- Mn$_{8}$InSn$_{3}$S$_{16}$ (Pmmm), (010)-oriented surface: DFT (r2SCAN) surface energy σ 0.4 J/m2
- Lu$_{3}$HfPt$_{4}$Sn$_{4}$ (I$\bar{4}$2m), (100)-oriented surface: DFT (r2SCAN) surface energy σ 1.4 J/m2
- Mg$_{4}$In (I4/m), (310)-oriented surface: DFT (r2SCAN) surface energy σ 0.8 J/m2
- Ag$_{3}$Au$_{3}$Ta$_{2}$Te$_{8}$ (R3m), (10$\bar{1}$4)-oriented surface: r2SCAN+rVV10 surface energy σ 0.5 J/m2